AlGeTe3 (space group P-31m) by N12-SX => calculated band gap 1.71 eV
orthorhombic CH4P2S (space group P2_12_12), at a pressure of 0.5 GPa by r2SCAN+D3(BJ) => volume 14.5 Å³/atom
tetragonal Cu1 Pd2 Zr1 (space group I4/mmm) by MS1 => calculated band gap 0.00 eV
hexagonal Sb2Te, +3% uniaxial deformation along [11-20] by DFT (LDA) => density of states within about 0.2 eV of the Fermi level 0.079 states/eV per atom
C4H12F4O2Se2Sn2 (space group P-1), at 4 GPa by HSE06+BSE => binding energy of the lowest direct exciton 0.957 eV, energy of the lowest bright exciton 3.742 eV, refractive index at 589 nm with excitons 2.100
trigonal As1 In3 Sb2 (space group P-3m1), P-3m1 chemical order, 17% hetero-pairs by DFT (r2SCAN) => density 6.933 g/cm³, mean distance to the nearest neighbour 2.943 Å, lattice constant a 4.166 Å, lattice constant c 21.12 Å
orthorhombic Mn5 Pt1 (space group Cmmm), +3.38% shear, axes [001] and [100] by mTASK => net magnetic moment 0.00 μB/atom
monoclinic Ag1 O8 W3 (space group C2/m) by DFT (LDA) => calculated band gap 0.00 eV